[r²SCAN] B2MnMo2 (Immm, No. 71): interband ε2 (0.5 eV) = 58, interband ε2 (0.75 eV) = 45, interband ε2 (1 eV) = 34, interband ε2 (1.25 eV) = 30, interband ε2 (1.5 eV) = 32, interband ε2 (2 eV) = 25
[r²SCAN] Ni2IrB (Cmcm): interband ε2 (0.5 eV) = 107, interband ε2 (0.75 eV) = 75, interband ε2 (1 eV) = 57, interband ε2 (1.25 eV) = 42, interband ε2 (1.5 eV) = 33, interband ε2 (2 eV) = 24
[r²SCAN] C4IrSr3 (C2/m, No. 12): interband ε2 (3 eV) = 7.5, interband ε2 (5 eV) = 3.3
[r²SCAN] CaNi2Al (Pmmn): interband ε2 (0.5 eV) = 58, interband ε2 (0.75 eV) = 29, interband ε2 (1 eV) = 28, interband ε2 (1.25 eV) = 25, interband ε2 (1.5 eV) = 21, interband ε2 (2 eV) = 14
[r²SCAN] CaNi9Si2 (I41/amd, No. 141): interband ε2 (0.5 eV) = 80, interband ε2 (0.75 eV) = 59, interband ε2 (1 eV) = 48, interband ε2 (1.25 eV) = 36, interband ε2 (1.5 eV) = 31, interband ε2 (2 eV) = 23
[r²SCAN] CrSbSe2 (R-3m, No. 166): interband ε2 (0.5 eV) = 0.45, interband ε2 (0.75 eV) = 2.5, interband ε2 (1 eV) = 5.8, interband ε2 (1.25 eV) = 9.6, interband ε2 (1.5 eV) = 11, interband ε2 (2 eV) = 18
[r2SCAN+rVV10] Ca4Cu3Sb8 (P-4m2, No. 115): interband ε2 (0.5 eV) = 68, interband ε2 (0.75 eV) = 40, interband ε2 (1 eV) = 22, interband ε2 (1.25 eV) = 14, interband ε2 (1.5 eV) = 7.5, interband ε2 (2 eV) = 6.0
[r²SCAN] AlCo6Ti (P4/mmm, No. 123): interband ε2 (3 eV) = 17, interband ε2 (5 eV) = 8.0
[r²SCAN] Pd3Te (Fm-3m): interband ε2 (0.5 eV) = 66, interband ε2 (0.75 eV) = 31, interband ε2 (1 eV) = 19, interband ε2 (1.25 eV) = 14, interband ε2 (1.5 eV) = 13, interband ε2 (2 eV) = 19
[r²SCAN] ordered YGa4.5Al0.5 (P4/mmm, No. 123): interband ε2 (3 eV) = 12, interband ε2 (5 eV) = 4.5
[r²SCAN] In2LaPt9 (R-3m, No. 166): interband ε2 (3 eV) = 16, interband ε2 (5 eV) = 7.4
[r²SCAN] GaHfRh2 (P4/mmm, No. 123): interband ε2 (3 eV) = 14, interband ε2 (5 eV) = 16
[r²SCAN] Ga3PtRh (Immm, No. 71): interband ε2 (0.5 eV) = 70, interband ε2 (0.75 eV) = 61, interband ε2 (1 eV) = 38, interband ε2 (1.25 eV) = 27, interband ε2 (1.5 eV) = 22, interband ε2 (2 eV) = 18
[r²SCAN] Co3FeHf2 (R-3m, No. 166): interband ε2 (3 eV) = 19, interband ε2 (5 eV) = 7.1
[r2SCAN+rVV10] SeTe3 (Im-3m, No. 229): interband ε2 (3 eV) = 0.68, interband ε2 (5 eV) = 0.18
[r²SCAN] AgO3Pt (Fd-3m, No. 227): interband ε2 (0.5 eV) = 15, interband ε2 (0.75 eV) = 6.2, interband ε2 (1 eV) = 4.5, interband ε2 (1.25 eV) = 8.6, interband ε2 (1.5 eV) = 5.9, interband ε2 (2 eV) = 1.9
[r²SCAN] AlCa2Rh5Si2 (P4/mbm, No. 127): interband ε2 (3 eV) = 9.3, interband ε2 (5 eV) = 7.7
[r²SCAN] Y2AlS (Cmcm): interband ε2 (3 eV) = 4.9, interband ε2 (5 eV) = 6.8
[r²SCAN] Ga4Pt2Zr3 (C2/m, No. 12): interband ε2 (0.5 eV) = 37, interband ε2 (0.75 eV) = 37, interband ε2 (1 eV) = 36, interband ε2 (1.25 eV) = 31, interband ε2 (1.5 eV) = 30, interband ε2 (2 eV) = 19
[r²SCAN] Pu2C3-type thorium sesquicarbide: interband ε2 (0.5 eV) = 57, interband ε2 (0.75 eV) = 30, interband ε2 (1 eV) = 33, interband ε2 (1.25 eV) = 28, interband ε2 (1.5 eV) = 14, interband ε2 (2 eV) = 14
[r2SCAN+rVV10] Ba3La3Te8Y (R-3m, No. 166): interband ε2 (3 eV) = 6.3, interband ε2 (5 eV) = 8.7
[r²SCAN] B4Ir2Rh3Y2 (Fmmm, No. 69): interband ε2 (0.5 eV) = 26, interband ε2 (0.75 eV) = 18, interband ε2 (1 eV) = 24, interband ε2 (1.25 eV) = 33, interband ε2 (1.5 eV) = 25, interband ε2 (2 eV) = 22
[r²SCAN] AgAuBiPd (F-43m, No. 216): interband ε2 (0.5 eV) = 6.1, interband ε2 (0.75 eV) = 6.8, interband ε2 (1 eV) = 19, interband ε2 (1.25 eV) = 35, interband ε2 (1.5 eV) = 32, interband ε2 (2 eV) = 38
[r²SCAN] Mg2Ir5GeB2 (P4/mbm): interband ε2 (0.5 eV) = 42, interband ε2 (0.75 eV) = 36, interband ε2 (1 eV) = 18, interband ε2 (1.25 eV) = 15, interband ε2 (1.5 eV) = 15, interband ε2 (2 eV) = 15